First-principles data

formula, symmetry, system, theory, result
cubic Pb7SnTe8, Fm-3m, -, GGA-PBEsol, B0 45 GPa
Ba2CoCuN2, Pmmm, -, GGA-PBEsol, formation enthalpy -0.42 eV per atom
tetragonal MgSn3O4, I4mm, strained +1.2% in shear between [110] and [001], r²SCAN+D3(BJ), electron band mass 0.46 m₀
Pb2ZrO2Se2, I4/mmm, -, optB88-vdW, hole eff. mass (directional harmonic avg.) 0.268 m₀
trigonal Li2AgF3, P-3m1, -, WC, formation enthalpy -2.37 eV per atom
Ta2Cr3, I4/mmm, -, GGA-PBEsol, mean atomic volume 13.7 Å³ per atom
monoclinic Sc2CrMnCSi2, Cm, "ordering with Cm symmetry, 33% of pairs unlike", v2-sregTM, density of electronic states g(E) within roughly 0.4 eV on either side of the Fermi level 0.541 states/eV per atom; spin polarisation of the electronic states near the Fermi level 13.36 %; highest spin magnetic moment among all atomic sites 1.352 Bohr magnetons
Ni7GaAs2, I4/mmm, "+2% biaxial strain in the (001) plane, other dimensions held", r2SCAN meta-GGA, "density of electronic states g(E) within roughly 0.2 eV on either side of the Fermi level 0.496 states/eV per atom; ΔE vs. the undeformed cell 10.70 meV atom⁻¹; average in-plane normal stress (+ tensile, − compressive) 6.792 GPa"